Simulation summary

Within DFT-r2SCAN, a (100) slab of Fe4Pt4Ni [I4/mmm] (thickness t = 8.1 Å) is found to have a density of states within about 0.2 eV of the Fermi energy of 0.773 states/eV per atom, a spin polarisation near the Fermi level of -61.21 % and a highest spin moment of any atom of 3.156 Bohr magnetons.

Within DFT-PBEsol, a thin film exposing the (100) face of TiMn2Ga3 (thickness ≈ 8 Å, indexed as {110} in the underlying tetragonal cell) (remark: doubtful) is found to have a density of states within about 0.2 eV of the Fermi energy of 0.694 states/eV per atom, a spin polarisation near the Fermi level of -9.48 % and a highest spin moment of any atom of 3.001 Bohr magnetons.

Sr3Au2Ge2 [C2/m] was studied in optPBE-vdW, where its density of states within about 0.2 eV of the Fermi energy equals 0.490 states/eV per atom.

The (110) surface of Nb3MoRu2 [P4/mmm] (9.0 Å film) was studied in WC (remark: doubtful), where its density of states within about 0.2 eV of the Fermi energy equals 0.865 states/eV per atom.

Within DFT-r2SCAN, a (10-10) slab of Hf2As [P-62m] (thickness t = 18.7 Å) is found to have a density of states within about 0.2 eV of the Fermi energy of 0.561 states/eV per atom.

The (100) surface of CaAu2In2 [I4/mmm] (6.5 Å film) was studied in DFT-HSE06 (remark: doubtful), where its density of states within about 0.2 eV of the Fermi energy equals 0.551 states/eV per atom.

A (110) slab of CaMgLa2 [P4/mmm] (thickness t = 5.7 Å) was studied in HSE03+SOC (remark: doubtful), where its density of states within about 0.2 eV of the Fermi energy equals 0.907 states/eV per atom.

Within HISS+SOC, a thin film exposing the (10-10) face of Ta2NbP3 (film thickness ca. 10 Å, Miller–Bravais indices {11-20} in the hexagonal parent, Ti substitution at the outermost Ta positions) is found to have a density of states within about 0.2 eV of the Fermi energy of 0.405 states/eV per atom.

The (100) surface of Zr3TiMo2N6 [C2/m] (15.5 Å film) was studied in HSE03, where its density of states within about 0.2 eV of the Fermi energy equals 0.499 states/eV per atom.

Within r2SCAN+SOC, a (10-10) slab of Mg3Y3Au2Cu [P-62m] (thickness t = 19.6 Å) is found to have a density of states within about 0.2 eV of the Fermi energy of 0.776 states/eV per atom.

Within DFT-HSE06, Mg2La3In [P4/mmm] is found to have a density of states within about 0.2 eV of the Fermi energy of 0.963 states/eV per atom.

Within rev-vdW-DF2, a (111) slab of Mn3Ir [Pm-3m] (thickness t = 4.1 Å) is found to have a density of states within about 0.2 eV of the Fermi energy of 1.133 states/eV per atom.

Within v2-sregTM, a (100) slab of HfRhPtIn [I-4m2] (thickness t = 6.3 Å) is found to have a density of states within about 0.2 eV of the Fermi energy of 0.796 states/eV per atom.

A (100) slab of V3Mo4 [I4/mmm] (thickness t = 7.6 Å) was studied in DFT-r2SCAN, where its density of states within about 0.2 eV of the Fermi energy equals 0.904 states/eV per atom.

Within DFT-HSE06, Pt3In [I4/mmm] is found to have a density of states within about 0.2 eV of the Fermi energy of 0.559 states/eV per atom and a mean Fermi velocity ⟨vF⟩ of 5.351 10⁵ m/s.

Y3NiZn2Al3 [P-62m] was studied in optB86b-vdW, where its density of states within about 0.2 eV of the Fermi energy equals 0.689 states/eV per atom.

Within DFT-r2SCAN, the (001) surface of NbIr2 [I41/amd] (6.0 Å film) is found to have a density of states within about 0.2 eV of the Fermi energy of 1.039 states/eV per atom.

Within LDA (VWN), a thin film exposing the (001) face of thulium (roughly 8 Å in thickness, outermost Tm sites occupied by Y) (remark: doubtful) is found to have a density of states within about 0.2 eV of the Fermi energy of 5.335 states/eV per atom and a spin polarisation near the Fermi level of -60.52 %.

A (100) slab of UBiTe [P4/nmm] (thickness t = 6.5 Å) was studied in DFT-PBEsol, where its density of states within about 0.2 eV of the Fermi energy equals 2.371 states/eV per atom, its spin polarisation near the Fermi level equals 95.94 % and its highest spin moment of any atom equals 2.312 Bohr magnetons.

A (10-10) slab of Y3NiIn5 [P-62m] (thickness t = 6.4 Å) was studied in HSEsol (remark: doubtful), where its density of states within about 0.2 eV of the Fermi energy equals 0.660 states/eV per atom.

Within HSEsol, a (10-10) slab of MgYAl [P63/mmc] (thickness t = 17.4 Å) is found to have a density of states within about 0.2 eV of the Fermi energy of 0.521 states/eV per atom.

Within AM05, a (110) slab of TaPtCuZn [F-43m] (thickness t = 4.3 Å) is found to have a density of states within about 0.2 eV of the Fermi energy of 0.775 states/eV per atom.

Within SCAN+rVV10, a (010) slab of Ti2W2C3 [C2/m] (thickness t = 7.6 Å) is found to have a density of states within about 0.2 eV of the Fermi energy of 0.567 states/eV per atom.

The (100) surface of MgPt5Pd2 [I4/mmm] (5.8 Å film) was studied in HSE12 (remark: doubtful: the k-mesh, or the interpolation on it, may be too coarse), where its density of states within about 0.2 eV of the Fermi energy equals 0.610 states/eV per atom.